{"formula": "LiNi2Si", "sg": "Fm-3m", "xc": "r2SCAN meta-GGA", "shear modulus [GPa]": 68.9, "Young's modulus [GPa]": 182}
{"formula": "Sr2Ca2YbC3P2", "sg": "Pnma", "xc": "r2SCAN meta-GGA", "shear modulus [GPa]": 36, "Young's modulus [GPa]": 89}
{"formula": "PaPd6Bi", "sg": "P4/mmm", "xc": "r2SCAN meta-GGA", "shear modulus [GPa]": 39, "Young's modulus [GPa]": 108}
{"formula": "Ag2PbTe3", "sg": "P-3m1", "xc": "r²SCAN+rVV10", "shear modulus [GPa]": 18, "Young's modulus [GPa]": 49}
{"formula": "KCa5Sb3", "sg": "P4/nmm", "xc": "r²SCAN+rVV10", "shear modulus [GPa]": 20, "Young's modulus [GPa]": 49}
{"formula": "Ca2Th2Ge3", "sg": "I2_13", "xc": "r2SCAN meta-GGA", "shear modulus [GPa]": 32, "Young's modulus [GPa]": 81}
{"formula": "La5RhTe4", "sg": "C2/m", "xc": "r²SCAN+rVV10", "shear modulus [GPa]": 27, "Young's modulus [GPa]": 70}
{"formula": "HfZr2Ni2", "sg": "Pnnm", "xc": "r2SCAN meta-GGA", "shear modulus [GPa]": 36, "Young's modulus [GPa]": 99}
{"formula": "Y10Pt5Bi", "sg": "I422", "xc": "r2SCAN meta-GGA", "shear modulus [GPa]": 23, "Young's modulus [GPa]": 63}
{"formula": "CdSb2O6", "sg": "P-31m", "xc": "r2SCAN meta-GGA", "shear modulus [GPa]": 54, "Young's modulus [GPa]": 143}
{"formula": "wurtzite BeO", "sg": "P63mc", "experiment": "shear modulus 161.8 GPa (bromellite, ultrasonic), Young's modulus 380 GPa (hexagonal)", "xc": "r2SCAN meta-GGA", "shear modulus [GPa]": 167, "Young's modulus [GPa]": 402}
{"formula": "LaRuAl", "sg": "P4/nmm", "xc": "r2SCAN meta-GGA", "shear modulus [GPa]": 24, "Young's modulus [GPa]": 63}
{"formula": "Li2CaZr2N4", "sg": "R-3m", "xc": "r2SCAN meta-GGA", "shear modulus [GPa]": 127, "Young's modulus [GPa]": 301}
{"formula": "Mn2NbGa", "sg": "Cmcm", "xc": "r2SCAN meta-GGA", "shear modulus [GPa]": 67, "Young's modulus [GPa]": 164}
{"formula": "SbSe2", "sg": "Cmc2_1", "xc": "r²SCAN+rVV10", "shear modulus [GPa]": 13, "Young's modulus [GPa]": 33}
{"formula": "CuMnS2", "sg": "Cm", "xc": "r2SCAN meta-GGA", "shear modulus [GPa]": 31, "Young's modulus [GPa]": 81}
{"formula": "Ti3B4", "sg": "Immm", "xc": "DFT (PBEsol)", "shear modulus [GPa]": 226, "Young's modulus [GPa]": 515}
{"formula": "Bi2MnSe4", "sg": "C2/m", "xc": "r²SCAN+rVV10", "shear modulus [GPa]": 17, "Young's modulus [GPa]": 45}
{"formula": "ScInSe2", "sg": "R-3m", "xc": "r²SCAN+rVV10", "shear modulus [GPa]": 28, "Young's modulus [GPa]": 71}
{"formula": "Sc3Zr3Ni2", "sg": "Cm", "xc": "r2SCAN meta-GGA", "shear modulus [GPa]": 34, "Young's modulus [GPa]": 89}
{"formula": "Y5TaN6", "sg": "C2/m", "xc": "r2SCAN meta-GGA", "shear modulus [GPa]": 142, "Young's modulus [GPa]": 343}
{"formula": "NiMo2O7", "sg": "P-1", "xc": "r²SCAN+U+rVV10", "shear modulus [GPa]": 44, "Young's modulus [GPa]": 105}
{"formula": "calcium dialuminate (CaAl4O7)", "sg": "Cmcm", "xc": "r2SCAN meta-GGA", "shear modulus [GPa]": 126, "Young's modulus [GPa]": 312}
{"formula": "HfZnGa5P7", "sg": "C222", "xc": "r2SCAN meta-GGA", "shear modulus [GPa]": 40, "Young's modulus [GPa]": 105}
{"formula": "NaLa3Te4", "sg": "P6_3/mmc", "xc": "r²SCAN+rVV10", "shear modulus [GPa]": 14, "Young's modulus [GPa]": 37}
{"formula": "NiB36N36", "sg": "P3m1", "xc": "r²SCAN+rVV10", "shear modulus [GPa]": 93, "Young's modulus [GPa]": 229}
{"formula": "Nd2NiO4", "sg": "Immm", "xc": "r²SCAN+U", "shear modulus [GPa]": 66, "Young's modulus [GPa]": 173}
{"formula": "Y3Tl2C2", "sg": "R-3m", "xc": "r2SCAN meta-GGA", "shear modulus [GPa]": 29, "Young's modulus [GPa]": 75}
{"formula": "Ti2WAl", "sg": "Fm-3m", "xc": "r2SCAN meta-GGA", "shear modulus [GPa]": 62, "Young's modulus [GPa]": 165}
{"formula": "LaCuSb2", "sg": "I4/mmm", "xc": "r2SCAN meta-GGA", "shear modulus [GPa]": 33, "Young's modulus [GPa]": 86}
{"formula": "Pt10Au3Hg2B2", "sg": "P31m", "xc": "DFT-LDA", "shear modulus [GPa]": 42, "Young's modulus [GPa]": 118}
{"formula": "LaPd2", "sg": "Fd-3m", "xc": "r2SCAN meta-GGA", "shear modulus [GPa]": 32, "Young's modulus [GPa]": 87}